Computed values

Cu2PSe4 in I-42m, S substituting for Se, 1 in 20 by PBEsol -> substitution energy -0.3 eV
CaOCl, neutral missing Cl atom in a sheet, 24-atom cell by HISS (remark: doubtful) -> electron affinity 4.2 eV
RhPtPdSn intermetallic in Pmmm, No. 47 by LDA -> density of states within about 0.4 eV of the Fermi level 0.790 states/eV per atom
PdNi₅ intermetallic in P-6m2, No. 187 by PBEsol -> transverse speed of sound in a polycrystal 2.805 km/s, elastic Debye temperature 418.3 K